Calculated properties

Compound  Symmetry  System  Theory  Energy relative to the I-42m order with 100% unlike pairs [meV/atom]
BeTl2GeTe4  No. 42  -  r2SCAN  19.79
Na2ZnSnSe4  No. 121  I-42m order with 33% unlike pairs  MACE-MPA-0 (machine-learned potential)  35.38